Calculated properties

Q: What does HSE12s give for Nb3VB4 (Pc) (remark: doubtful: it includes the strain energy of another functional's geometry)?
A: The formation energy referenced to the I41/amd phases of VB and NbB is 55.04 meV atom⁻¹.